| Compound | Case | Functional | Remark | Result |
|---|---|---|---|---|
| Ga dangling bond (backed by two As and one O) with added OH near the interface of Al2O3 on Ga-terminated GaAs(001) | bottom cation-terminated (001) GaAs/Al2O3 interface #2, site 0.5 Å into GaAs | DFT-r2SCAN | one site in one model; the site was built around H, so may be tight; a lower structure may be missing; not checked against measurements | OH binding energy (positive = bound) vs. the free radical, charge state 0 before and after 4.34 eV; binding energy (positive if bound) relative to a free OH radical, Fermi level at the VBM of GaAs 3.79 eV; OH binding energy vs. the free radical, positive when bound, EF at GaAs mid-gap 4.22 eV; binding energy of OH (positive for bound) referenced to the free OH radical, EF at the conduction-band minimum of GaAs 4.29 eV |
| OH added to a Si dangling bond backed by two N and one O, near the interface between Si2N2O and the (001) face of Si | d_int = 3.4 Å (in a-Si2N2O, from interface #2) | HISS | one site in one model; the site was built around H, so may be tight; a lower structure may be missing; the passivant also bonds to other atoms; not checked against measurements | OH binding energy (positive = bound) vs. the free radical, charge state 0 before and after 4.86 eV; binding energy (positive if bound) relative to a free OH radical, Fermi level at the VBM of Si 2.87 eV; OH binding energy vs. the free radical, positive when bound, EF at Si mid-gap 3.57 eV; Eb (>0 bound, free OH radical reference) with EF at the CBM of Si 4.27 eV |